In the lab, LiNbO3 (R3c) shows a = 5.147, c = 13.862 Å (hexagonal).
Task: estimate the DFT (LDA) result for rhombohedral LN [R3c, no. 161].
Answer: lattice constant a 5.072 Å and lattice constant c 13.69 Å